Task: estimate the r2SCAN meta-GGA result for an Y$_{\mathrm{Zr}}$-V$_{\mathrm{O}}$ pair in HfZrO$_{4}$ (hafnium zirconate) [Pc, monoclinic] (on the O site with 1 Hf + 2 Zr neighbours at a mean 2.11 Å, net spin 0 μB at charge -1 and 1 μB at charge -2, in a metastable form at charge -1) (remark: one charge is never the lowest (negative U); the pair isn't bound at some charges; this method missed its lab check).
Answer: charge-state transition level (−2/−1) referenced to the VBM 4.46 eV and charge-state transition level (−2/−1) under the CBM 0.00 eV

Task: estimate the DFT (PBEsol) result for a single Pd adatom on monolayer 1T-ZrS2 (remark: the same calculation in r2SCAN+rVV10 missed its lab check on barriers).
Answer: adatom migration barrier for hopping in the most favourable direction 0.933 eV

Task: estimate the r²SCAN+rVV10//rev-vdW-DF2 result for the reaction HCOOH* → CHOH* + O* on Rh(111) precovered with 9.9 F per nm² (1.01 nm² cell) (remark: the same calculation in rev-vdW-DF2 missed its lab check on clean surfaces' barriers; the barrier may be too high, as the path starts above the reactants' lowest state; only an estimate, as no saddle converged; the slab's lower magnetic state isn't used).
Answer: energy barrier for the surface reaction from the adsorbed initial state 2.60 eV, E$_{a}$,rev (from separately adsorbed products) 1.83 eV and E$_{a}$,app (from the gas-phase reactant) 0.93 eV

Task: estimate the r²SCAN on HSE06 geometries result for F on O's site next to N on O's site in cubic Y2O3 [Ia-3] (charge +1, spin 1/2, about C1 symmetry, nucleus: Y with 4 O at 2.16 to 2.30 Å, 1 N at 2.31 Å and 1 F at 2.53 Å, 2.31 Å from the atom with the most spin) (remark: the isotropic part lacks core polarization).
Answer: ⁸⁹Y isotropic hyperfine coupling constant 9.13 MHz and anisotropic ⁸⁹Y hyperfine parameter b (A∥ = a + 2b) -0.17 MHz

Task: estimate the optB88-vdW//rev-vdW-DF2 result for the reaction Mo(CH2CHCH2)Cp(CO)2* → Mo(CH2CHCH2)Cp(CO)* + CO* on Mo(111) (remark: this method puts whole depositions too far uphill; an adsorbate's ring lies on the surface, and has nearly left its metal).
Answer: surface reaction energy ΔE, each adsorbate in its own cell -0.41 eV

Q: What does harmonic transition-state theory on RPBE//rev-vdW-DF2 give for the reaction WBr5* → WBr4* + Br* on Si-terminated tetragonal WSi2(112) precovered with 7.2 H per nm² (1.24 nm² cell) (remark: the layer rearranges into a higher form than its reference, and a lower one may exist; may be too fast, as any rise to the separated fragments isn't counted; the reactant is unbound in this method, so this means little)?
A: The log10 of the rate constant of the forward reaction in s⁻¹ at 200 °C is 13.0, the log10 of the rate constant of the forward reaction in s⁻¹ at 300 °C is 13.0 and the log10 of the rate constant of the forward reaction in s⁻¹ at 400 °C is 12.9.

Q: What does RPBE//rev-vdW-DF2 give for the SiH$_{2}$F* → SiH$_{2}$* + F* step on ZrSi$_{2}$(021) with Si termination and axes c < a < b?
A: The energy barrier for the surface reaction from the adsorbed initial state is 0.91 eV.

Q: What does r²SCAN with semicore states give for an O atom (bonded to 1 In, 1 Ga and 1 Zn at 1.80 to 2.10 Å) in a-InGaZnO (In:Ga:Zn = 1:2:1) (defect-free, quenched sample 5) (remark: such values missed their lab check; a learned potential made the glass)?
A: The electric quadrupole coupling constant C_Q of the O-17 nucleus is 4.63 MHz.